Calculated properties

Calculations on a Zn atom (bonded to 4 O; 2.54 Å from the defect) at interstitial H (charge -1; as a hydroxyl; nearest metals Zn at 2.5 Å, Ga at 2.7 Å, In at 2.7 Å, Zn at 2.7 Å and In at 2.9 Å) in a-InGaZnO (In:Ga:Zn = 3:1:1) with r²SCAN (remark: not checked against measurements; a learned potential made the glass; it may ionize in a larger cell; metals trap two of the electrons, and in HSE06 such forms are almost never as stable as charge +1; without the cell's charged background, about 0.2 eV higher per unit of positive charge; with the core hole its sign may differ) yield a ΔE_B(Zn 1s, initial state) with respect to the pristine-film Zn average of 0.18 eV and an initial-state ΔBE(Zn 1s) vs. the same atom without the defect of 0.68 eV.
Calculations on a Zn atom (neighbours O at 1.90, 1.97 and 2.05 Å; H at 1.65 Å; nearest metal Zn at 2.99 Å; 1.65 Å from the defect) at interstitial H (charge -1; as H on metal; nearest metals Zn at 1.6 Å, Zn at 1.8 Å, Ga at 2.8 Å, Zn at 2.9 Å and Zn at 2.9 Å) in non-crystalline Ga-Zn oxide of metal composition Ga:Zn = 1:1 with r²SCAN (remark: not checked against measurements; a learned potential made the glass; usually not the lowest form at this charge; without the cell's charged background, about 0.2 eV higher per unit of positive charge; with the core hole its sign may differ) yield a ΔE_B(Zn 1s, initial state) with respect to the pristine-film Zn average of -0.22 eV and an initial-state ΔBE(Zn 1s) vs. the same atom without the defect of -0.84 eV.
Calculations on a Zn atom (bonded to 5 O; 3.51 Å from the defect) at interstitial H (charge +1; as a hydroxyl; nearest metals Zn at 2.3 Å, Zn at 2.5 Å, In at 2.8 Å, In at 2.8 Å and In at 3.0 Å) in non-crystalline In-Zn oxide of metal composition In:Zn = 1:3 with r²SCAN (remark: not checked against measurements; a learned potential made the glass; includes a lasting rearrangement of the glass; without the cell's charged background, about 0.2 eV higher per unit of positive charge; with the core hole its sign may differ) yield a ΔE_B(Zn 1s, initial state) with respect to the pristine-film Zn average of -0.11 eV and an initial-state ΔBE(Zn 1s) vs. the same atom without the defect of -0.01 eV.
With r²SCAN, we obtain for a Zn atom (bonded to 3 O; to 4 O without the defect; 2.49 Å from the defect) at interstitial H (charge -1; as a hydroxyl; nearest metals Zn at 2.5 Å, Ga at 2.5 Å, Ga at 2.6 Å, Zn at 2.9 Å and Ga at 3.1 Å) in a-InGaZnO (In:Ga:Zn = 1:2:1) (remark: not checked against measurements; a learned potential made the glass; it may ionize in a larger cell; metals trap two of the electrons, and in HSE06 such forms are almost never as stable as charge +1; includes a lasting rearrangement of the glass; without the cell's charged background, about 0.2 eV higher per unit of positive charge; with the core hole its sign may differ) a ΔE_B(Zn 1s, initial state) with respect to the pristine-film Zn average of 0.38 eV and an initial-state ΔBE(Zn 1s) vs. the same atom without the defect of 0.06 eV.